Crystal & Space group & Case & Functional & Remark & Result \\
\hline
Zr2AlC MAX phase & P63/mmc & neutral Zr vacancy, 32-atom cell, from the pure elements & LDA & doubtful: it includes the strain energy of another functional's geometry & E$_f$ 6.03 eV \\
ZnMgO$_2$ & P$\bar{4}$m2, no. 115 & - & r2SCAN & - & volume per atom 11.8 A^3/atom \\
rocksalt aluminum nitride & - & Ga substituting for Al, 1 out of 27 & PBE & - & a-axis lattice constant 4.077 angstrom; avg. dopant–NN distance (6 neighbors) 2.077 angstrom; ΔV$_{atom}$/V$_{atom}$ 0.605 % \\
zincblende zinc selenide & - & Al substituting for Zn, 1 out of 16 & PBEsol & - & a-axis lattice constant 5.672 angstrom; avg. dopant–NN distance (4 neighbors) 2.435 angstrom; ΔV$_{atom}$/V$_{atom}$ 1.883 % \\
NaIO2F2 & Cmcm & Pb substituting for Na, 1 in 4 & HSE06 & doubtful: a missing or small moment may come from starting with too little spin, or none & calculated largest spacing between adjacent energy levels near the Fermi level 3.310 eV; calculated ε(lowest unoccupied) − ε(highest occupied) 0.000 eV; net spin magnetisation per cell 0.000 μ_B; largest local spin magnetic moment μ$_{spin}$ 0.000 μ_B \\
W$_2$Ti$_3$Si$_3$ & P6$_3$/mcm, no. 193 & - & PET-MAD-S 1.6 (machine-learned potential) & - & bulk modulus 183 GPa \\
InAl$_2$B$_3$N$_6$ & P31m, no. 157 & - & PET-MAD-S 1.6 (machine-learned potential) & - & elastic Debye temperature θ$_D$ 684.4 K \\
Sc$_4$AlN$_5$ & I4/m, no. 87 & (100) face, t$_{film}$ = 13.9 Å & PBEsol & - & calculated smallest direct gap 0.722 eV \\
LuF3 & P-3m1 & (10-10) surface, 10.1 Å film & PET-OMat-S (machine-learned potential) & - & surface energy per unit area 0.39 J/m^2 \\
Au$_4$MnSc & C2/m, no. 12 & (010) face, t$_{film}$ = 3.6 Å & PBE & - & electronic density of states near the Fermi level (within about 0.2 eV) 0.539 states/eV per atom; spin polarisation in the vicinity of the Fermi level -30.68 %; largest local spin magnetic moment μ$_{spin}$ 4.151 μ_B \\
Ba2ZnTeO6 & I4/mmm & K substituting for Ba, 1 in 6 & PBEsol & doubtful & net spin magnetisation per cell 0.362 μ_B; largest local spin magnetic moment μ$_{spin}$ 0.027 μ_B \\
laurionite-type HPbOBr & - & (100) face, t$_{film}$ = 7.3 Å & HSE06 & - & EA 3.29 eV \\